Computed values

| Crystal | System | Theory | Remark | Et − Ev (+5/+4), a-InGaZnO4 [eV] |
|---|---|---|---|---|
| missing gallium atom with 2 added H near the interface of amorphous Al2O3 on amorphous InGaZnO4 | depth in a-InGaZnO4 = 2.2 Å, relative to interface 1 | TASK | one site in one model; a metastable level in HSE06; the glass itself may hold the carrier; the passivant doesn't stay bonded at the defect; includes a wider rearrangement of the stack; an unsure charge correction; a broken-symmetry spin state; the same calculation in HSE06 missed its lab check | 0.39 |